low-density amorphous InGaZnO₄ (5.53 g/cm³), O atom (bonded to 3 In and 1 Zn at 1.95 to 2.46 Å), defect-free quenched configuration #1 by r2SCAN with semicore states (remark: such values missed their lab check; a learned potential made the glass) → ¹⁷O quadrupolar coupling constant C_Q 2.53 MHz